First-principles data

According to MACE-MPA-0 (machine-learned potential), rhombohedral Cs<sub>4</sub>BeSb<sub>2</sub> in R-3m has a volume of 49.5 Å³ per atom.
At the PBEsol level, tetragonal TiAl<sub>4</sub> in I4/m shows a volume of 15.9 Å³ per atom.
At the r²SCAN+rVV10 level, monoclinic Sn<sub>2</sub>SO<sub>2</sub> in Cm shows a volume of 19.0 Å³ per atom.
According to MACE-MPA-0 (machine-learned potential), monoclinic Y<sub>4</sub>GeO<sub>8</sub> in C2/m has a volume of 14.4 Å³ per atom.
At the r²SCAN+D3(BJ)-ATM+SOC level, MgCd3Hg2Se6 in P3m1 shows a volume of 28.2 Å³ per atom.
According to LDA, orthorhombic thiophosphoryl trifluoride in Pmn2<sub>1</sub> has a volume of 16.2 Å³ per atom.
According to LDA, V2Ni in Fmmm (+2% biaxial strain in the (010) plane) has a volume of 11.7 Å³ per atom.
At the HSE06 level, Sr3Ca5Ru2N8 in P1 shows a volume of 16.2 Å³ per atom.